At the r²SCAN+rVV10 level, CdPo (F-43m) shows an E_form of -0.31 eV per atom. According to r²SCAN+rVV10, ordered Bi2Se1.5S1.5 (Pmc21) has an E_form of -0.44 eV per atom. According to DFT-HSE06, ZnGeAs2 (P-42c) has an E_form of -0.21 eV per atom. When ZnGeAs2 (I-42d) is measured, the formation enthalpy is -73.2 kJ/mol. At the DFT-r2SCAN level, hexagonal Ga2S3 shows an E_form of -0.81 eV per atom. When Ga2S3 (Cc) is measured, the formation enthalpy is -122.8 kcal/mol (298 K). According to DFT-HSE06, HfGe3O8 (C2/m) has an E_form of -2.10 eV per atom. According to DFT-r2SCAN, Cu2WSe4 (I-42m) has an E_form of -0.40 eV per atom. At the DFT-r2SCAN level, Mg5Al6O14 (P-1) shows an E_form of -3.17 eV per atom. According to DFT-r2SCAN, Cs3Cu5O4 (C2/m) has an E_form of -0.90 eV per atom. According to r²SCAN+rVV10, ScOBr (Pnma) has an E_form of -3.00 eV per atom. At the DFT-HSE06 level, ordered Mg0.8Zn0.2S (P3m1) shows an E_form of -1.40 eV per atom. At the DFT-PBEsol level, TlBi2 (P6/mmm) shows an E_form of -0.03 eV per atom. At the DFT-HSE06 level, La2O3 (R-3c) shows an E_form of -3.47 eV per atom. In the lab, La2O3 (hexagonal, P-3m1) shows a formation enthalpy of -428.7 kcal/mol (298.15 K).